Formula & Symmetry & Case & Theory & Remark & Result \\
\hline
Hf4Zr3N8 & C2/m & - & GAM & - & DOS near EF (about ±0.4 eV) 0.208 states/eV per atom \\
Ti8Sn & I4/mmm & neutral tin on the titanium site (Sn_Ti) (next to 2 Sn and 10 Ti), 27-site supercell & DFT-HSE06 & - & DOS near EF (about ±0.4 eV) 0.757 states/eV per atom \\
CaIr4Zn8 & I4/mmm & neutral calcium on the iridium site (Ca_Ir), 26-site supercell & optB88-vdW & - & DOS near EF (about ±0.4 eV) 0.396 states/eV per atom \\
Co4Al2Si3Ge & Cm & - & DFT-PBEsol & - & DOS near EF (about ±0.4 eV) 0.348 states/eV per atom; energy relative to the composition-weighted average of Co2AlSi2 and Co2AlGe2 in their P-3m1 forms 7.776 meV atom⁻¹ \\
HfFe4Pd & F-43m & - & DFT-r2SCAN & - & DOS near EF (about ±0.4 eV) 0.678 states/eV per atom; spin polarisation of the electronic states near the Fermi level -56.41 %; maximum atom-resolved spin moment 2.650 μ_B \\
Sc5ZrAg4 & P4/mmm & - & DFT-PBEsol & - & DOS near EF (about ±0.4 eV) 1.077 states/eV per atom \\
Zr3Co2Au & P4/mmm & neutral Zr-on-Co antisite, 24-atom cell & DFT-PBEsol & - & DOS near EF (about ±0.4 eV) 1.063 states/eV per atom; net spin magnetic moment per cell 0.052 μ_B; maximum atom-resolved spin moment 0.022 μ_B; spin polarisation of the electronic states near the Fermi level -0.02 % \\
Mg3Y3PtSi2 & P-62m & neutral Si interstitial, 27-atom cell & rev-vdW-DF2 & - & DOS near EF (about ±0.4 eV) 0.398 states/eV per atom \\
spinel GeCu2O4 & - & selenium atom occupying a copper lattice site (Se_Cu), 1 in every 8 substituted & DFT-PBEsol & not the ground state; doubtful: it relaxed to a cell whose proportions differ from the given one's by over 8% & DOS near EF (about ±0.4 eV) 0.330 states/eV per atom; spin polarisation of the electronic states near the Fermi level -14.01 %; net spin magnetic moment per cell 5.725 μ_B; maximum atom-resolved spin moment 0.574 μ_B \\
PdAl2 & Fm-3m & cobalt atom occupying a palladium lattice site (Co_Pd), 1 in every 8 substituted & AM05 & - & DOS near EF (about ±0.4 eV) 0.421 states/eV per atom \\
RuNi2Cu & Cm & platinum atom occupying a copper lattice site (Pt_Cu), 1 in every 9 substituted & GAM & - & DOS near EF (about ±0.4 eV) 1.328 states/eV per atom; spin polarisation of the electronic states near the Fermi level -32.73 %; maximum atom-resolved spin moment 0.720 μ_B \\
1T-NbS2 & P-3m1 & selenium atom occupying a sulfur lattice site (Se_S), 2.78% Se-doped & rVV10 & doubtful: the cells may differ in a second way, such as a distortion that only some of them made, so their differences needn't come from the stated change & DOS near EF (about ±0.4 eV) 0.526 states/eV per atom \\
LaIrO5 & C2/c & N substituting for O (site 1 of 3), 10% N & DFT-HSE06 & - & DOS near EF (about ±0.4 eV) 0.022 states/eV per atom; spin polarisation of the electronic states near the Fermi level 15.59 %; net spin magnetic moment per cell 1 μ_B; maximum atom-resolved spin moment 0.419 μ_B \\
BaAuAgGe2 & I-4m2 & neutral Ge vacancy, 25-atom cell & DFT-PBEsol & - & DOS near EF (about ±0.4 eV) 0.381 states/eV per atom \\
NbPt3 & I4/mmm & Pd substituting for Pt (site 1 of 2), 3.7% Pd & DFT-r2SCAN & - & DOS near EF (about ±0.4 eV) 0.505 states/eV per atom \\
CaCoNiGe2 & I-4m2 & iridium atom occupying a cobalt lattice site (Ir_Co), 1 in every 5 substituted & DFT-PBEsol & - & DOS near EF (about ±0.4 eV) 0.623 states/eV per atom; spin polarisation of the electronic states near the Fermi level 1.47 %; net spin magnetic moment per cell 2.811 μ_B; maximum atom-resolved spin moment 0.518 μ_B \\
Zr2ZnSi & C2 & hafnium atom occupying a zirconium lattice site (Hf_Zr) (next to 3 Si and 4 Zn), 1 in every 14 substituted & DFT-r2SCAN & - & DOS near EF (about ±0.4 eV) 0.586 states/eV per atom \\
Ba7BiSb2O2 & I4/mmm & neutral hydrogen interstitial defect (H_i), 24-site supercell & DFT-HSE06 & - & DOS near EF (about ±0.4 eV) 0.268 states/eV per atom \\
L11 PtCu & R-3m & lithium atom occupying a platinum lattice site (Li_Pt), 1 in every 16 substituted & r2SCAN+SOC & - & DOS near EF (about ±0.4 eV) 0.470 states/eV per atom \\
ScHfIrRh & F-43m & silver atom occupying a rhodium lattice site (Ag_Rh), 1 in every 8 substituted & r2SCAN+rVV10 & - & DOS near EF (about ±0.4 eV) 0.569 states/eV per atom \\
ScPdAg & Cmcm & neutral missing silver atom (V_Ag), 36-site supercell & optB88-vdW & - & DOS near EF (about ±0.4 eV) 0.510 states/eV per atom \\
Mn3Fe6Pt2Pd & Pmm2 & gold atom occupying a platinum lattice site (Au_Pt) (next to 6 Fe, 6 Mn, 1 Pd and 1 Pt), 1 in every 4 substituted & DFT-PBEsol & - & DOS near EF (about ±0.4 eV) 1.004 states/eV per atom; spin polarisation of the electronic states near the Fermi level -6.30 %; net spin magnetic moment per cell 52.61 μ_B; maximum atom-resolved spin moment 3.421 μ_B \\
Ba3Au4 & R-3 & copper atom occupying a gold lattice site (Cu_Au) (site 1 of 3), 1 in every 16 substituted & DFT-r2SCAN & - & DOS near EF (about ±0.4 eV) 0.567 states/eV per atom \\
Hf4ZrSe6Te4 & P3m1 & - & rVV10 & - & DOS near EF (about ±0.4 eV) 0.251 states/eV per atom \\